(1 1 0)-oriented fluorite-type CoSi2 surface, 3.8 Å thick film by DFT-PBE (remark: doubtful: it includes the strain energy of another functional's geometry) -> surface energy 1.56 J/m2
(1 0 0)-oriented TiCrO4 surface (Cmmm), 12.7 Å thick film by DFT-PBEsol -> surface energy 0.72 J/m2
(0001)-oriented rhombohedral Sb surface, 7.4 Å thick film by CHGNet 0.3.0 (machine-learned potential) -> surface energy 0.17 J/m2
(0001)-oriented Lu surface (P6_3/mmc), 10.9 Å thick film by WC (remark: doubtful: it includes the strain energy of another functional's geometry) -> surface energy 1.27 J/m2
(0 1 0)-oriented InS surface (Pnnm), 21.4 Å thick film by PBE+D3 (remark: doubtful: it includes the strain energy of another functional's geometry) -> surface energy 0.94 J/m2
(1 1 0)-oriented Co2Cu surface (I4/mmm), 9.0 Å thick film by DFT-PBE -> surface energy 2.05 J/m2
(11-20)-oriented NiAl6 surface (R-3m), 7.1 Å thick film by DFT-r2SCAN (remark: doubtful: it includes the strain energy of another functional's geometry) -> surface energy 1.24 J/m2
(1 0 0)-oriented t-ZrO2 surface, 5.4 Å thick film by DFT-PBEsol -> surface energy 1.76 J/m2 [expt.: ZrO2 (tetragonal, P42/nmc): mean surface energy 0.9 J/m² (nanostructure, surface enthalpy, nanocrystalline samples, area from XRD crystallite size, oxide melt solution calorimetry)]
(0 0 1)-oriented fcc Co surface, 8.7 Å thick film by PET-OMat-S (machine-learned potential) -> surface energy 2.61 J/m2 [expt.: Co (Fm-3m): mean surface energy 1.95 J/m² (solid-vapour, near melting point)]
RuC2 (Pmmn), (100) surface, 6.4 Å film by PET-MAD-S 1.6 (machine-learned potential) -> surface energy 3.21 J/m2
WMoN2 (Imm2), (100) surface, 8.5 Å film by DFT-PBEsol -> surface energy 2.18 J/m2
(0 1 0)-oriented MnNiP surface (Pnma), 5.2 Å thick film by PET-OMat-S (machine-learned potential) -> surface energy 1.69 J/m2